DFT results

With DD-r2SCANH, we obtain for Ba3Sc4O9 (R-3) a calculated energy band gap of 5.98 eV. With revM11, we obtain for MgCd2Hg2Se5 (I-4m2) (remark: doubtful: the k-mesh, or the interpolation on it, may be too coarse) a calculated energy band gap of 6.20 eV. Experiment gives unstrained SrSnO3 (Pnma) a band gap of 4.0 eV (approximate value). With GLLB-SC, we obtain for SrSnO3 (Imma) (+1.2% uniaxial strain along [010]) a calculated energy band gap of 3.92 eV. With SCAN, we obtain for Pd2CuGa (P4/mmm) a calculated energy band gap of 0.00 eV. With HSE06 hybrid DFT, we obtain for NiZn2In (P63/mmc) a calculated energy band gap of 0.00 eV. With PBEsol+DMFT, we obtain for FeCoF6 (R-3) a calculated energy band gap of 4.72 eV. Calculations on NiReS4 (Cmmm) with r2SCAN meta-GGA yield a calculated energy band gap of 0.00 eV. Calculations on TiW4 (I4/m) with DFT (PBEsol) yield a calculated energy band gap of 0.00 eV.